Within optB88-vdW, the (101) surface of KGaPo2 (I4/mcm) (8.2 Å film) (remark: doubtful: it includes the strain energy of another functional's geometry) is found to have a surface energy of 0.39 J/m². Within GAM, the BaMg2S3 (010) surface (Immm, orthorhombic) (film thickness 10.3 Å) (remark: doubtful: it includes the strain energy of another functional's geometry) is found to have a surface energy of 0.36 J/m². The (001) surface of Lu4Hf3O12 (P-1) (12.4 Å film) was studied in SevenNet-l3i5 (machine-learned potential), where its surface energy equals 1.60 J/m². Within DFT (LDA), the (100) surface of ThCo2P2 (P4/nmm) (8.0 Å film) (remark: doubtful: it includes the strain energy of another functional's geometry) is found to have a surface energy of 1.83 J/m². Within DFT-PBEsol, the Sr2ZnPAs (110) surface (Cmc21, orthorhombic) (film thickness 16.3 Å) is found to have a surface energy of 0.95 J/m². the L12 USn3 (111) surface (film thickness 5.2 Å) was studied in DFT-PBEsol (remark: not the ground state), where its surface energy equals 0.96 J/m². Within hybrid DFT (HSE06), the Fe3Co2 (110) surface (P4/mmm, tetragonal) (film thickness 4.0 Å) (remark: doubtful: it includes the strain energy of another functional's geometry) is found to have a surface energy of 2.54 J/m². Within DFT (r2SCAN), the (0001) surface of CoNi (R-3m) (8.0 Å film) is found to have a surface energy of 2.08 J/m².